At the r2SCAN meta-GGA level, MgY₃O (space group Pm3̄m, No. 221) shows a r2SCAN λ⟨ω²⟩ with spin-orbit correction where applied of 125 meV² and a logarithmically averaged phonon energy ħω_log of 19.3 meV.

According to Eliashberg theory (on r²SCAN's linear response, with PBEsol's spin-orbit correction), Y2PtIn8 (space group P4/mmm) has a r2SCAN λ⟨ω²⟩ with spin-orbit correction where applied of 65 meV² and a logarithmic average phonon frequency ω_log in r2SCAN, including any spin-orbit correction of 10.3 meV.

According to r2SCAN meta-GGA, ScSe (space group P63/mmc) has a r2SCAN λ⟨ω²⟩ with spin-orbit correction where applied of 135 meV² and a logarithmic average phonon frequency ω_log in r2SCAN, including any spin-orbit correction of 17.0 meV.

At the Eliashberg theory (on r²SCAN's linear response, with PBEsol's spin-orbit correction) level, kagome Bi₅Ti₃Cs shows a r2SCAN λ⟨ω²⟩ with spin-orbit correction where applied of 145 meV² and a logarithmic average phonon frequency ω_log in r2SCAN, including any spin-orbit correction of 12.0 meV.